Simulation summary

formula & space group & system & theory & remark & result \\
\hline
amorphous In-Ga-Zn oxide (In:Ga:Zn = 3:2:1) & - & O atom (of those within 4 Å) whose 1s level changes most at interstitial H (charge -1) & HSE06 ΔSCF on r²SCAN geometries & not checked against measurements; a learned potential made the glass; some sites aren't minima in HSE06; some sites include a lasting rearrangement of the glass; most sites probably have a lower form & 1σ spread of the O 1s core-level binding-energy shift over 32 sites 0.41 eV \\
isolated ZnO(10$\bar{1}$0) slab of 6 cation planes built from the P6_3mc wurtzite phase & - & 2×1 cell, bare, 1 Mg_Zn per 34 Å² cell, dopants in the middle layers & r²SCAN+rVV10 & not checked against measurements & mean doping-induced bond-vector change in cation layer 1 from the surface, averaged over both faces 0.00 Å; mean doping-induced bond-vector change in cation layer 2 from the surface, averaged over both faces 0.01 Å; mean doping-induced bond-vector change in cation layer 3 from the surface, averaged over both faces 0.01 Å \\
the reaction SiH2I2* → SiHI2* + H* on Ni-terminated δ-Ni2Si(100) (axes b < a < c) precovered with 22.9 Ni per nm² & - & 1.05 nm² cell & rev-vdW-DF2 & this method missed its lab check on clean surfaces' barriers; the saddle is mainly another motion than the bond's breaking; further bonds break past the saddle & transition-state energy relative to the gas-phase reactant -1.55 eV \\
galena (PbS) & Fm$\bar{3}$m, #225 & S-site As (AsS), optimal growth conditions for doping, As at 0 eV and S at -1.17 eV on a chemical-potential scale where the pure elements are 0 & r²SCAN+rVV10 with HSE06 band edges + a hydrogenic model with r²SCAN's band mass & not checked against measurements & energy of formation for net charge 0 with the electron chemical potential at the VBM 0.64 eV \\
TaN(001)/a-Al$_2$O$_3$/TaN(001) MIM structure with 4.8 added oxygen atoms per nm² & - & C on O's site (2.1 Å into the amorphous Al2O3 from the electrode's outer plane; nearest its centre are C at 0.0 Å, Ta at 1.8 Å and Al at 1.9 Å) in a stack & PBEsol on r²SCAN geometries & atoms' shifts narrowly missed their lab check; one small model of the interface; the stack has a lower, rebuilt form & initial-state O 1s BE shift due to the defect for the atom with the higher of 2 distinct values 2.9 Å from its center 0.11 eV; defect-induced O 1s core-level binding energy shift (initial-state approximation, single atom at 3.0 Å from the defect centre, lower-valued of 2 groups there) -0.18 eV; initial-state O 1s BE shift due to the defect for the atom with the higher of 2 distinct values 3.0 Å from its center 0.18 eV; defect-induced N 1s core-level binding energy shift (initial-state approximation, single atom at 3.0 Å from the defect centre, lower-valued of 2 groups there) -0.37 eV; initial-state N 1s BE shift due to the defect for the atom with the higher of 2 distinct values 3.0 Å from its center 0.09 eV; change in initial-state N 1s binding energy caused by the defect at one atom 3.1 Å from its centre -0.25 eV \\
wurtzite GaN & P63mc & As on N's site next to Cd on Ga's site, charge 0, spin 1/2, about Cs symmetry, nucleus: Ga with 3 N at 1.92 to 1.94 Å and 1 As at 2.28 Å, 2.28 Å from the atom with the most spin & r²SCAN on HSE06 geometries & the isotropic part lacks core polarization; in a test radical the isotropic part was over 25% off the all-electron value & Fermi contact term for ⁶⁹Ga -43.7 MHz; dipolar hyperfine coupling T(⁶⁹Ga) (A∥ = A$_{iso}$ + 2T) 2.01 MHz \\
reaction Al(CH3CH(CH2)CH3)I2* → Al(CH3CH(CH2)CH3)I* + I* on Al/Cu-terminated η2-CuAl(001) (axes b < c < a) & - & - & rev-vdW-DF2 & this method puts whole depositions too far uphill & reaction energy E$_{rxn}$, non-interacting separate adsorbates 0.20 eV \\
AlN & P6$_3$mc, #186 & cleavage fracture on (0001) planes, wurtzite, cleaved between planes 1.90 Å apart, Al-terminated on one face and N-terminated on the other & DFT-r2SCAN & - & normal traction T$_n$ at rigid opening δ = 0.15 Å 29.7 GPa; normal traction T$_n$ at rigid opening δ = 0.3 Å 44.1 GPa; normal traction T$_n$ at rigid opening δ = 0.45 Å 50.2 GPa; normal traction T$_n$ at rigid opening δ = 0.6 Å 51.2 GPa; normal traction T$_n$ at rigid opening δ = 0.8 Å 49.4 GPa; normal traction T$_n$ at rigid opening δ = 1.05 Å 43.5 GPa \\
aqueous Hf(OH)$_3$-OHf(OH)$_3$ + HF reaction (Hf–O cleavage, HfO$_2$ cluster model) & - & 4 extra explicit H2O, [etchant] = 1 M, incoming ligand coordinates to the metal first & LC-ωPBE-D3(BJ)/SMD//B3LYP-D4 & this method missed its lab check; the change with temperature is unreliable; the metal has fewer neighbors than in many solids, so may react far more easily than its film; the metal may hold too few waters; ωB97M-V's barriers on metals are below measured ones; forms with a further bridge, which can be much lower, were left out & decadic logarithm of the Eyring–Polanyi rate per bond in s⁻¹ at 80 °C with etchant at 1 mol dm⁻³ 4.8 \\
bare TiN(100) surface & - & ordered monolayer of the alkyne C12H5F17 (R-C≡CH → RCC* + ½ H2, R = 1H,1H,2H,2H-perfluorodecyl), grafting density 3.74 molecules/nm², 2 per simulation cell & rev-vdW-DF2 & - & number of gauche dihedrals in the tail chains 0 per cell; number of adsorbate–surface bonds averaged over the molecules 2 per molecule; average C(molecule)–Ti(surface) bond distance 2.33 Å \\
uncovered (111) face of silver & - & band of the antisymmetric N-C stretch of CH3 bonded to N (mixed with the rock of CH3 bonded to N; one mode per cell) at the reacting site after the step SiMe3(NMe2) → SiMe3* + NMe2*, 1.2 nm² surface cell & r²SCAN+rVV10 & not checked against measurements; the product may have lower forms & infrared intensity per cell for polarization perpendicular to the surface 0.0 km/mol \\
4H-SiC & - & Sc-Al pair (ScSi–AlSi), ground-state configuration in each charge state & DD-r²SCAN & the spin is unsure; not checked against measurements & V$_{rel}$ (q = 0) 12.3 Å^3; biaxial strain coefficient of the formation energy, (001) plane, tensile strain positive, charge state q = 0 -399 meV/%; dE_f/dε for uniaxial stress ∥ [100] (ε > 0 in tension, q = 0, min. over orientations) -160 meV/%; strain sensitivity of the defect formation energy under [100] uniaxial tensile stress, signed maximum over orientations (q = 0) -158 meV/% \\
cation-deficient wurtzite AlN with 2.08% of cation sites vacant to compensate O on 6.25% of anion sites & - & (0001) film at +3% biaxial strain, Al47N45O3 cell, lowest unconstrained path found for polarization reversal in 48 formula units & DFT-PBEsol & not checked against measurements & barrier height for polarization switching 67.7 meV per formula unit \\
wet-chemical oxidation of the Si-Ge bond of the SiGe model cluster SiH(GeH$_3$)(OH)-GeH$_3$ by AcOOH with HF in water & - & nonconcerted oxidation, 3 additional explicit H₂O, 1 M preformed etchant complex & PBE0-D3(BJ)/SMD//B3LYP-D4 & this method missed its lab check; ωB97M-V's barriers for Ge and SiGe are far above those from measured etch rates & Gibbs free energy barrier at 25 °C (largest rise from the reactants or any preceding minimum) 69.6 kJ mol⁻¹; base-10 logarithm of the per-bond Eyring rate in s⁻¹ at 25 °C and a pre-associated etchant concentration of 1 mol L⁻¹ 0.6 \\
TiTaN$_2$ & I4$_1$/amd, #141 & N-site Ga (GaN), atomically ordered alloy & optB86b-vdW on r²SCAN geometries & not checked against measurements & dissolution energy of Ga with bulk Ga and N$_2$ as reference states 6.96 eV \\
SiO$_2$(101) (α-cristobalite, 4.9 single silanols/nm²) & - & reaction La-O-H* + ZnEt2 → La-O-ZnEt* + C2H6 (next cycle's ligand exchange; following O-H* + LaCp3 → O-La(C5H5)2* + CpH and then O-La(C5H5)2* + H2O → O-La(C5H5)(OH)* + CpH and then O-La(C5H5)(OH)* + H2O → O-La(OH)2* + CpH; the grafted La is bonded to two O and two OH of the surface), cell area 1.63 nm² & r²SCAN+rVV10 & includes a rearrangement of the surface; other bonds change too; the starting surface has a lower form & ZPE contribution to the adsorption energy of the intact reactant 0.07 eV \\